[HSE06+D3] triclinic ZrS2I2 in P-1, no. 2: cell length a = 7.170 Å, b = 7.186 Å, c-axis lattice parameter = 8.043 Å, density = 4.279 g/cm3, mean nearest-neighbor separation = 2.509 Å, minimum first-shell distance around Zr = 2.577 Å
[r2SCAN meta-GGA] ZrAu4 in I4/m, +1% biaxial strain in the (001) plane: cell length a = 6.695 Å, c-axis lattice parameter = 4.042 Å, density = 16.11 g/cm3, mean nearest-neighbor separation = 2.875 Å, minimum first-shell distance around Au = 2.864 Å, maximum first-shell Au–neighbour separation r_max = 3.072 Å
[rev-vdW-DF2] monoclinic Pt2Sn2MoWS12 in C2, no. 5: cell length a = 12.66 Å, b = 10.92 Å, c-axis lattice parameter = 6.303 Å, density = 5.674 g/cm3, mean nearest-neighbor separation = 2.435 Å, β angle of the conventional unit cell = 119.8 degrees
[HSE06 hybrid DFT] trigonal SiSn in P-3m1, no. 164, -2% uniaxial strain parallel to [11-20]: cell length a = 4.235 Å, c-axis lattice parameter = 13.92 Å, density = 4.569 g/cm3, mean nearest-neighbor separation = 2.519 Å, minimum first-shell distance around Si = 2.339 Å, maximum first-shell Si–neighbour separation r_max = 2.611 Å